Computed values

1. TaNb₂V₃N₆ (#174): PET-MAD-S 1.6 (machine-learned potential) elastic stiffness c44 184.4 GPa, highest Γ-point phonon frequency of the simulation cell 737.1 cm^-1, formation energy referenced to the P6̄ phases of TaVN₂ and NbVN₂ 0.001 meV atom⁻¹, Poisson's ratio from the Hill-averaged bulk and shear moduli 0.244, polycrystalline longitudinal elastic wave velocity vl 8.349 km/s, transverse elastic wave velocity in the polycrystal 4.861 km/s